vdW-DF-cx run on RuPtP, slab cut parallel to the (110) plane, thickness t ≈ 8 Å finished: electronic DOS in a window of about ±0.2 eV centered on the Fermi energy = 0.536 states/eV per atom
DFT (PBEsol) run on RuPdAs (110) surface (F-43m), d_slab = 10.1 Å finished: electronic DOS in a window of about ±0.2 eV centered on the Fermi energy = 0.621 states/eV per atom
DFT (r2SCAN) run on MoPtPdNi (110) surface (P4mm), d_slab = 7.7 Å finished: electronic DOS in a window of about ±0.2 eV centered on the Fermi energy = 1.107 states/eV per atom
SG4 run on LaIrSn (10-10) surface (P-62m), d_slab = 19.3 Å finished: electronic DOS in a window of about ±0.2 eV centered on the Fermi energy = 0.720 states/eV per atom
hybrid DFT (HSE06) run on CoPdNi2 (110) surface (P4/mmm), d_slab = 5.4 Å (remark: doubtful: the run may have ended in a false, metastable or unconverged electronic or spin state) finished: electronic DOS in a window of about ±0.2 eV centered on the Fermi energy = 0.248 states/eV per atom, spin polarization around the Fermi energy = -0.32 %, highest spin magnetic moment among all atomic sites = 2.339 Bohr magnetons
r²SCAN+rVV10 run on Y4Al2O (100) surface (I4/mmm), d_slab = 6.8 Å finished: electronic DOS in a window of about ±0.2 eV centered on the Fermi energy = 0.947 states/eV per atom
hybrid DFT (HSE06) run on HfZrAg (100) surface (I4mm), d_slab = 6.4 Å finished: electronic DOS in a window of about ±0.2 eV centered on the Fermi energy = 0.797 states/eV per atom
SG4 run on Pt2AuZn6 (010) surface (C2/m), d_slab = 7.6 Å finished: electronic DOS in a window of about ±0.2 eV centered on the Fermi energy = 0.317 states/eV per atom
HSE12s run on Fe9Ge (C2/m) finished: electronic DOS in a window of about ±0.2 eV centered on the Fermi energy = 0.370 states/eV per atom, spin polarization around the Fermi energy = -44.85 %, highest spin magnetic moment among all atomic sites = 3.195 Bohr magnetons
DFT-LDA run on La2C2O (C2/c) finished: electronic DOS in a window of about ±0.2 eV centered on the Fermi energy = 0.352 states/eV per atom
DFT (r2SCAN) run on LaZnGe2 (Cmcm) finished: electronic DOS in a window of about ±0.2 eV centered on the Fermi energy = 0.315 states/eV per atom
DFT (PBEsol) run on Pt2CuGa (100) surface (I4/mmm), d_slab = 4.0 Å (remark: doubtful) finished: electronic DOS in a window of about ±0.2 eV centered on the Fermi energy = 0.527 states/eV per atom
r²SCAN+D3(BJ)-ATM run on TiAg2Cu3Al4 (010) surface (Cm), d_slab = 4.1 Å finished: electronic DOS in a window of about ±0.2 eV centered on the Fermi energy = 0.543 states/eV per atom
mBEEF run on TiCoAl (001) surface (Cmcm), d_slab = 8.0 Å finished: electronic DOS in a window of about ±0.2 eV centered on the Fermi energy = 0.785 states/eV per atom
r²SCAN+SOC run on half-Heusler YbPtSb (110) surface, d_slab = 11.5 Å finished: electronic DOS in a window of about ±0.2 eV centered on the Fermi energy = 5.417 states/eV per atom
DFT (PBEsol) run on TaMn4Al3 (110) surface (P4/mmm), d_slab = 10.6 Å finished: electronic DOS in a window of about ±0.2 eV centered on the Fermi energy = 0.827 states/eV per atom, spin polarization around the Fermi energy = -51.91 %, highest spin magnetic moment among all atomic sites = 2.760 Bohr magnetons
hybrid DFT (HSE06) run on CaCo2B2N (100) surface (I4/mmm), d_slab = 3.4 Å finished: electronic DOS in a window of about ±0.2 eV centered on the Fermi energy = 0.218 states/eV per atom, spin polarization around the Fermi energy = -0.45 %, highest spin magnetic moment among all atomic sites = 1.829 Bohr magnetons
r²SCAN+rVV10 run on CoGe (001) surface (Pnma), d_slab = 6.0 Å finished: electronic DOS in a window of about ±0.2 eV centered on the Fermi energy = 0.674 states/eV per atom
hybrid DFT (HSE06) run on Ba2LaO3, slab cut parallel to the (001) plane, slab thickness of about 12 Å, surface indexed in the ordered cell finished: electronic DOS in a window of about ±0.2 eV centered on the Fermi energy = 0.254 states/eV per atom
DFT-LDA run on Ti2Pt3Zn2 (0001) surface (R-3m), d_slab = 6.6 Å finished: electronic DOS in a window of about ±0.2 eV centered on the Fermi energy = 0.633 states/eV per atom
DFT (PBEsol) run on NbPt2 (110) surface (Immm), d_slab = 6.8 Å finished: electronic DOS in a window of about ±0.2 eV centered on the Fermi energy = 0.619 states/eV per atom
HISS run on VO (100) surface (P4/nmm), d_slab = 7.0 Å finished: electronic DOS in a window of about ±0.2 eV centered on the Fermi energy = 0.246 states/eV per atom
optB88-vdW run on Ba2Pd6AlSb (R-3m) finished: electronic DOS in a window of about ±0.2 eV centered on the Fermi energy = 0.378 states/eV per atom
HISS run on Y2Pt3Cu (10-10) surface (P6_3/mmc), d_slab = 14.1 Å finished: electronic DOS in a window of about ±0.2 eV centered on the Fermi energy = 0.394 states/eV per atom
DFT (PBEsol) run on SrPdIn4 (100) surface (P2_1/m), d_slab = 8.8 Å finished: electronic DOS in a window of about ±0.2 eV centered on the Fermi energy = 0.577 states/eV per atom
PBEsol+SOC run on Pt4Ni3Sn (100) surface (I4/mmm), d_slab = 3.9 Å finished: electronic DOS in a window of about ±0.2 eV centered on the Fermi energy = 1.455 states/eV per atom, highest spin magnetic moment among all atomic sites = 0.658 Bohr magnetons, maximum on-site orbital magnetic moment (absolute value) = 0.068 Bohr magnetons
HISS+SOC run on LaRuCoB2 (100) surface (I-4m2), d_slab = 9.4 Å finished: electronic DOS in a window of about ±0.2 eV centered on the Fermi energy = 0.238 states/eV per atom
DFT (PBEsol) run on Ca6AuSb2 (P-62m), (10-10) surface, 7.1 Å film finished: electronic DOS in a window of about ±0.2 eV centered on the Fermi energy = 0.571 states/eV per atom
DFT (r2SCAN) run on TaNb2Ge6 (001) surface (C222), d_slab = 6.7 Å finished: electronic DOS in a window of about ±0.2 eV centered on the Fermi energy = 0.871 states/eV per atom
DFT (r2SCAN) run on TaNb2VN4 (11-20) surface (P3m1), d_slab = 5.8 Å finished: electronic DOS in a window of about ±0.2 eV centered on the Fermi energy = 0.383 states/eV per atom, spin polarization around the Fermi energy = 20.38 %, highest spin magnetic moment among all atomic sites = 1.051 Bohr magnetons
hybrid DFT (HSE06) run on BaInAs (Pnma), (100) surface, 7.8 Å film (remark: doubtful) finished: electronic DOS in a window of about ±0.2 eV centered on the Fermi energy = 0.314 states/eV per atom
hybrid DFT (HSE06) run on Sc7Ge2Te2 (010) surface (Imm2), d_slab = 20.6 Å finished: electronic DOS in a window of about ±0.2 eV centered on the Fermi energy = 0.601 states/eV per atom